Computed values

MEAM (force field) run on L12 Fe3Pt (space group Pm-3m), -1.2% biaxial strain in the (110) plane finished: E_strain = 3.524 meV per atom, average of the two in-plane principal stresses (tension taken as positive) = -3.740 GPa